MgZn2O3 (Cmc21), -1% uniaxial strain along [010] by PBEsol (remark: doubtful) -> hole effective mass (harmonic mean over directions) 0.797 mₑ
cubic perovskite PbHfO$_3$ by revTPSS (remark: doubtful) -> hole effective mass (harmonic mean over directions) 0.460 mₑ